DFT results

Compound; Symmetry; Case; Functional; Remark; Result
tetragonal Ge1 Nb1 Ni1; I4/mmm; -; DFT (r2SCAN); -; "resistivity from phonons at 300 K (in the basal plane) 52.41 μΩ cm; resistivity from phonons at 300 K (along c) 26.63 μΩ cm; electron-phonon coupling constant λ 0.278; electrons' mean free path at 300 K 4.267 nm"
Pb7Ge9; P3m1; -; hybrid DFT (HSE06); -; volume 30 Å³/atom
tetragonal Cu2 Ge4 Nb1 V1; P4mm; -; PET-OMAD-S (machine-learned potential); -; "shear modulus (Hill average) 73.57 GPa; Young's modulus (Hill average) 187.9 GPa; elastic constant C11 220.4 GPa; elastic constant C12 129.1 GPa; elastic constant C13 92.51 GPa; elastic constant C33 204.3 GPa"
orthorhombic Ag8 Ba1 La2 Sr1; Immm; -; PET-MAD-S 1.6 (machine-learned potential); -; bulk modulus 50 GPa
Bi4PdRh; P2/m; -; WC; doubtful: it includes the strain energy of another functional's geometry; energy of mixing from Bi2Pd and Bi2Rh in the I4/mmm structure -16.43 meV/atom
orthorhombic Co2 Ta3 W1; Fmm2; +1.5% biaxial strain in (001), no Poisson relaxation; hybrid DFT (HSE06); -; "density of states within about 0.2 eV of the Fermi level 0.599 states/eV per atom; energy relative to the unstrained cell 11.08 meV/atom; mean in-plane stress, positive in tension 7.753 GPa"
tetragonal Hf2 Rh1 Zr1; P4/mmm; -0.8% axial strain in the [110] direction; DFT-PBEsol; without LO-TO splitting; top optical phonon 189 cm-1
rhombohedral Ba4 Mg1 Te5; R-3m; -; DD-r2SCANH; -; calculated smallest direct gap 3.181 eV
triclinic Co3 Pt3 Ru3 Ta1 V2; P-1; -; DFT-PBEsol; -; "longitudinal speed of sound in a polycrystal 6.028 km/s; transverse speed of sound in a polycrystal 3.458 km/s; elastic Debye temperature 485.8 K"
tetragonal Ge1 Rh2 Si1 Sr2; P4mm; -; DFT (r2SCAN); -; volume 25 Å³/atom
tetragonal Cu1 Na2 O2 Rb1; I4/mmm; -; DFT-PBEsol; -; volume 17 Å³/atom
monoclinic Hf2 O8 Pb1 Sn1; C2; -; MACE-MPA-0 (machine-learned potential); doubtful; bulk modulus 172 GPa
trigonal Cs1 Lu1 O8 S2; P-3m1; -; DFT (r2SCAN); -; "mean electronic relative permittivity 2.342; long-wavelength refractive index (mean over directions) 1.530; birefringence (extraordinary less ordinary index) -0.018"
CsAgAlF6; C2; on the lattice of RbAgAlF6; DFT (r2SCAN); without LO-TO splitting; top optical phonon 633 cm-1
triclinic F1 La1 O3 Te1; P-1; -; DFT-PBEsol; -; volume 19 Å³/atom
cubic Ir1 Rh3; Pm-3m; -; TPSS; -; volume 14 Å³/atom
tetragonal Hf1 Mg3 Y2; P4/mmm; -; DFT-PBEsol; -; phonon-limited resistivity at 300 K 92 μΩ cm
hexagonal Al3 Pd2 Sc3 Si1; P-62m; -; PET-OMAD-S (machine-learned potential); -; lowest optical phonon at the zone centre (negative if imaginary) 111.2 cm⁻¹
Mg2CdHg4S7; R3m; +1% biaxial strain in the (0001) plane; DFT-PBEsol; -; lowest optical phonon at the zone centre (negative if imaginary) 17.21 cm⁻¹
rhombohedral Ir1 Rb1 Se2; R-3m; -; DFT (LDA); -; energy of formation -0.7 eV/atom
monoclinic Be1 Cd2 Mg1 Se1 Te3; Cm; -; DFT (r2SCAN); -; "hole mass (harmonic mean over directions) 0.369 m_e; highest zone-centre vibration of the computed cell 396.9 cm⁻¹; energy of mixing from BeMgCd2Te4 and BeMgCd2Se4 in the P-42m structure 13.70 meV/atom"
orthorhombic C4 Cr4 N2 Nb1 Ta1; Imm2; -; MACE-MPA-0 (machine-learned potential); -; volume 9 Å³/atom
orthorhombic Al1 Mo3; Immm; -; optB88-vdW; -; energy of formation -0.1 eV/atom
NiZnAs; F-43m; -; DFT (LDA); -; volume 14 Å³/atom
orthorhombic As1 Cd1 Sb1 Sr2; Cmc21; (010) plane strained biaxially by +1.5%; PET-OMat-S (machine-learned potential); -; volume 33 Å³/atom
rhombohedral Al4 As4 Se1 Zn1; R3m; -; r2SCAN0; -; calculated band gap 3.0 eV
trigonal Cd5 S4 Te1; P3m1; -; Stillinger-Weber (force field); -; "elastic constant C44 32.24 GPa; Poisson's ratio (Hill average) 0.250; longitudinal speed of sound in a polycrystal 4.506 km/s; transverse speed of sound in a polycrystal 2.600 km/s; elastic Debye temperature 288.4 K"
tetragonal zirconium tetrachloride; I-42m; at 2 GPa; r2SCAN+D3(BJ); -; lowest optical phonon at the zone centre (negative if imaginary) 91.10 cm⁻¹
tetragonal As1 O4 V1; I41/amd; -; DFT (r2SCAN); -; "density 4.407 g/cm³; mean distance to the nearest neighbour 1.782 Å; lattice constant a 6.748 Å; lattice constant c 6.283 Å; mean distance from the As site to its 8 nearest neighbours 2.272 Å"
monoclinic Cd1 Na2 Se1 Si1 Te3; Cm; -; DFT-PBEsol; -; elastic Debye temperature 140.3 K
monoclinic Bi1 Ge1 O5 Sb1; Cm; -; DFT (r2SCAN); -; volume 15 Å³/atom
SrLa2S2F4; I4/mmm; -0.5% biaxial strain in the (001) plane; evGW@r2SCAN; -; calculated band gap 4.3 eV